Computed values

According to r²SCAN+rVV10, the reaction OctPO3H2 → C8H18O3P* + H* (by O-H scission; OctPO3H2 = octylphosphonic acid) on bare Cu(111) slab (1.48 nm² supercell) (remark: crowded by its periodic images) has a q$_{Bader}$ of the reacting Cu atom at the transition state of 0.16 e, a q$_{Bader}$ of the reacting O atom at the transition state of -1.43 e and a q$_{Bader}$ of the reacting H atom at the transition state of 0.12 e.